Computed values

With DFT (PBE), we obtain for a 2D sheet of Sn2GeSe6 a CBM depth below vacuum of 5.63 eV.
With DFT (PBEsol), we obtain for a sheet of NbS2I2 a CBM depth below vacuum of 3.98 eV.
With r2SCAN meta-GGA, we obtain for a 2D sheet of ordered PbS0.5Se0.5 (remark: doubtful) a CBM depth below vacuum of 2.76 eV.
Calculations on a 2D sheet of GeBi2Te4 (in-plane uniaxial ε = -0.5%, ⊥ shortest lattice translation) with revPBE (remark: doubtful) yield a CBM depth below vacuum of 4.22 eV.
With HSE06@PBE, we obtain for a sheet of SnSiO3 a CBM depth below vacuum of 1.63 eV.
With DFT (PBE), we obtain for a 2D sheet of Sb2SeTe2 (isotropic in-plane strain of +1.2%) a CBM depth below vacuum of 4.56 eV.
Calculations on a 2D sheet of Mo3S5Te with vdW-DF2 (remark: doubtful) yield a CBM depth below vacuum of 4.32 eV.
With DFT (PBE), we obtain for a 2D sheet of tungsten sulfide selenide (remark: doubtful) a CBM depth below vacuum of 3.57 eV.